RPBE gives Ta diffusion along the Σ13 (31-40)[0001] symmetric tilt grain boundary in hcp Ru (remark: the same calculation in r2SCAN missed its lab check) an energy of substitutional Ta relative to the lowest-energy Ta configuration there of 0.00 eV, an E(Ta_Ru + V_Ru pair) − E(most stable Ta state there) of 1.38 eV and a Ta interstitial(cy) energy relative to the Ta ground-state configuration there of 1.99 eV.